Computed values

Crystal & Case & Method & Remark & per-cell infrared absorption intensity summed over x and y in the surface plane [km/mol] \\
\hline
otherwise H-covered Si(001)-2×1 & band of the Si-H stretch of SiH bonded to B and two Si (one mode per cell) at the reacting site after the step BH3(g) → BH2* + H* (at the two atoms of one dimer (bare Si and bare Ge)), 2.4 nm² cell & PBEsol & not checked against measurements; the product may have lower forms; rough, from few k-points & 91 \\
(101) surface of α-cristobalite SiO2 with 4.9 Q³ silanols/nm² & band of the rock of CH3 bonded to Si (the lower in wavenumber of 2 such; one mode per cell) at the reacting site after the step O-H* + SiMe2(NMe2)2 → O-SiMe2(NMe2)* + HNMe2, simulation cell of 1.6 nm² & PBEsol & not checked against measurements; the product may have lower forms; rough, from few k-points & 21 \\